Crystal & Case & Method & ⁶⁹Ga quadrupolar coupling constant C$_Q$ [MHz] & Atomic spin population (Voronoi partitioning) [electrons] \\
\hline
GaN & substitutional Mo on the Ga site, charge +2, spin 1/2, about Cs symmetry, nucleus: Ga with 4 N at 1.92 to 2.03 Å, 3.27 Å from the atom with the most spin & PBEsol on HSE06 geometries & 30.9 & 0.003 \\